First-principles data

lanthanum yttrium aluminum oxide (LaYAl₂O₆) [R32], ε_[112̄0] = +1.2%, uniaxial / r²SCAN+D3(BJ) / static refractive index n(0) averaged over directions: 2.039